## Ir3Ag7 (Cmmm, #65)
r²SCAN results
net moment: 0.00 μB per atom

## Ho6As5Br (C2/m)
r²SCAN results
remark: 4f moments left out
net moment: 0.00 μB per atom

## Ce3Rh4 (R-3, #148)
r²SCAN results
net moment: 0.00 μB per atom

## Mg3Rh4B2 (P2/m)
r²SCAN results
net moment: 0.00 μB per atom

## CeAsS (Pnma, #62)
r2SCAN+rVV10 results
remark: the magnetic order is undecided
net moment: 0.32 μB per atom

## Ba6SrHf(BO3)6 (R-3, #148)
r²SCAN results
net moment: 0.00 μB per atom

## Hf2Au (I4/mmm)
r²SCAN results
net moment: 0.00 μB per atom

## Ca2Co2Br (P63/mmc, #194)
r²SCAN results
remark: the magnetic order is undecided
net moment: 0.46 μB per atom